Simulation summary

GGA-PBEsol run on TiSi2 (titanium disilicide) (Fm-3m, cubic) finished: mass per unit volume = 3.402 g/cm3, average nearest-neighbor distance = 2.545 angstrom, unit-cell parameter a = 5.878 angstrom, average of the 8 shortest interatomic distances from the Ti site = 2.545 angstrom [lab value: TiSi2 (ε): density = 4.12 g/cm³]